Computed values

Compound, Symmetry, System, Method, Remark, Result
zircon-type ZrSiO₄, -, "Auᵢ migration, singly negative", DFT-HSE06, -, energy barrier for migration along [0 0 1] 0.42 eV
Al₃As₂CuSe₂, P-4m2, Cu monovacancy, DFT-HSE06, -, (−/0) thermodynamic transition level above the valence band edge 0.14 eV; (−/0) thermodynamic transition level below the conduction band edge 1.89 eV
F₂O₃WZn, Cmcm, "substitutional Li impurity at the Zn site, at the defect's most favorable μ limit", r²SCAN with HSE06 band edges, further charges may be stable, formation energy E_f of the defect with charge 0 for a Fermi level at the top of the valence band 1.86 eV; formation energy E_f of the defect with charge -1 for a Fermi level at the top of the valence band 3.24 eV
zinc-blende ZnS, -, "Mnᵢ migration, doubly positive, unpaired electrons: 5", DFT-r2SCAN, -, 3D migration barrier 0.82 eV
ordered Hf₀.₈₇₅Zr₀.₁₂₅O₂(101) surface, I-4m2, "terminated by 2 O, with 2 O and 4 Hf beneath, from the bulk band edges", DFT-r2SCAN, -, ionisation energy 7.57 eV
AgAlSeTe(11-1) surface, Cc, "Ag-terminated, with Se beneath, from the bulk band edges", DFT-HSE06, -, E_vac − E_CBM 3.60 eV
ordered Mg₀.₅Zn₀.₅Se₀.₅S₀.₅(10-14) surface, R3m, "Zn-terminated, with SeS beneath, from the bulk band edges", DFT-HSE06, -, E_vac − E_CBM 3.35 eV
gallium(III) nitride, -, Ga monovacancy paired with interstitial F, DFT-r2SCAN, v_Ga–F_i(-4) may not be converged; v_Ga–F_i can rearrange into a lower defect, metastable (4−/3−) thermodynamic transition level above the valence band edge 2.45 eV